Ca₄SrS₅(010) in C2/m, slab thickness = 8.1 Å
functional: DFT (r2SCAN)
E_vac − E_CBM: 1.84 eV

SrSO3 in P21/m, (010) surface, 10.5 Å film
functional: rVV10
E_vac − E_CBM: 1.93 eV

ZrGeSeTe₃ in Cmc2₁, two-dimensional (2D) nanosheet, thickness 1 layer
functional: DFT (LDA)
E_vac − E_CBM: 4.16 eV

Al₃GaAs₃Sb(11-20) in P3m1, slab thickness = 4.1 Å
functional: hybrid DFT (HSE06)
E_vac − E_CBM: 3.52 eV

Nb₃SBr₇ in P3m1, two-dimensional (2D) nanosheet, thickness 1 layer
functional: rVV10
remark: doubtful
E_vac − E_CBM: 5.22 eV

MnMg₃O₄(100) in I4/mmm, slab thickness = 10.6 Å
functional: r2SCAN+rVV10
remark: not the ground state
E_vac − E_CBM: 1.83 eV

Y₂GeCl₂ in R-3m, two-dimensional (2D) nanosheet, thickness 1 layer
functional: rVV10
E_vac − E_CBM: 4.27 eV

Zn₃Mg₂Se₅(100) in I-4m2, slab thickness = 6.1 Å
functional: WC
E_vac − E_CBM: 3.47 eV

RuSrSb₂(100) in P4/nmm, slab thickness = 4.4 Å
functional: DFT (r2SCAN)
E_vac − E_CBM: 4.03 eV

ZrP₂O₆F₂, two-dimensional (2D) nanosheet
functional: DFT (r2SCAN)
E_vac − E_CBM: 3.43 eV

ScYRb₂S₄(11-20) in P-3m1, slab thickness = 7.8 Å
functional: HISS
E_vac − E_CBM: 1.55 eV

Sn₂Mg₂GeO₈(100) in C2/m, slab thickness = 5.0 Å
functional: DFT (LDA)
E_vac − E_CBM: 4.33 eV

MgSiPAs, thin film exposing the (010) face, ~8 Å slab cut parallel to {110} of the tetragonal parent structure, with Bi occupying the outermost As sites
functional: HSE12
E_vac − E_CBM: 3.81 eV

HgMgS₂(010) in Pna2₁, slab thickness = 8.1 Å
functional: HSE12s
E_vac − E_CBM: 3.86 eV

Ba₂HoTaO₆ (barium holmium tantalate) in Fm-3m, (110) slab, slab thickness = 5.9 Å
functional: DFT (r2SCAN)
E_vac − E_CBM: 2.55 eV

Ni₂TiHfSi₂(11-20) in R3m, slab thickness = 4.0 Å
functional: DFT (LDA)
E_vac − E_CBM: 4.08 eV